Calculated properties

PBE run on hexagonal Co3Cu [P-6m2], +2.25% shear strain between [1-100] and [0001] finished: magnetization M = 1.2 Bohr magnetons per atom
LDA run on tetragonal Al2Ni9Pd [P4/mmm], -3% biaxial strain in the (001) plane (remark: doubtful) finished: magnetization M = 0.2 Bohr magnetons per atom
HSE06 run on trigonal HgCu2SiO4 [P-3m1] finished: magnetization M = 0.1 Bohr magnetons per atom
revPBE run on Ni2MnSi [Fm-3m] finished: magnetization M = 1.0 Bohr magnetons per atom
WC run on CrSBr, two-dimensional crystal finished: magnetization M = 1.0 Bohr magnetons per atom
r2SCAN run on rhombohedral CoMo [R-3m], on the lattice of MoRu finished: magnetization M = 0.9 Bohr magnetons per atom
LDA (VWN) run on orthorhombic Bi4Mn2MgCa [Pmm2] finished: magnetization M = 0.0 Bohr magnetons per atom
LDA run on Ni, spins ferromagnetic finished: magnetization M = 0.6 Bohr magnetons per atom; vs lab value: Ni (fcc, Fm-3m): saturation moment per atom = 0.6 μB
HSE06 run on cubic VSrO3 [Pm-3m] (remark: doubtful) finished: magnetization M = 0.2 Bohr magnetons per atom
PBE run on Mo4Cr2B [Fd-3m] finished: magnetization M = 0.0 Bohr magnetons per atom
PBE run on orthorhombic NbVO4 [Cmmm], +1.6% biaxial strain in the (001) plane finished: magnetization M = 0.3 Bohr magnetons per atom
PBE run on hexagonal AgCo3 [P-6m2] finished: magnetization M = 1.2 Bohr magnetons per atom
PBE+U run on SrNiV3O8 [R-3m] finished: magnetization M = 0.4 Bohr magnetons per atom
LDA run on alpha-MnTe [P63/mmc], -3% uniaxial strain along [0001] finished: magnetization M = 0.0 Bohr magnetons per atom
PBE+U run on monoclinic CoTiGd3 [C2/m] finished: magnetization M = 4.5 Bohr magnetons per atom
WC run on trigonal Ni9Fe2Mn [P-3m1], +0.75% biaxial strain in the (0001) plane finished: magnetization M = 1.2 Bohr magnetons per atom
PBE run on monoclinic VWNb2O8 [C2/m], -0.8% biaxial strain in the (100) plane (remark: not the ground state) finished: magnetization M = 0.2 Bohr magnetons per atom
PBE+D3(BJ) run on monoclinic PtVSe4 [C2/m], -1.2% biaxial strain in the (100) plane finished: magnetization M = 0.2 Bohr magnetons per atom
r2SCAN run on monoclinic Zn5CuO6 [Cm] finished: magnetization M = 0.1 Bohr magnetons per atom
PBEsol run on trigonal Al3Ag2Co [P3m1], spins alternating (0001) planes finished: magnetization M = 0.0 Bohr magnetons per atom
r2SCAN run on tetragonal TiWO4 [P-4m2] finished: magnetization M = 0.1 Bohr magnetons per atom
LDA run on monoclinic VMnO4 [P21/c], +1.6% biaxial strain in the (010) plane finished: magnetization M = 0.6 Bohr magnetons per atom
r2SCAN run on orthorhombic Fe6ZrSi6 [Cmmm], +0.75% uniaxial strain along [1-100] finished: magnetization M = 0.0 Bohr magnetons per atom
PBEsol run on tetragonal Ni2CuO3 [I4/mmm] finished: magnetization M = 0.5 Bohr magnetons per atom